DFT results

## Ca2Au8Sn (P-1), platinum dopant on a gold site (site 4 of 4), on 1 of 24 sublattice sites
PBEsol results
electronic DOS in a window of about ±0.4 eV centered on the Fermi energy: 0.341 states/eV per atom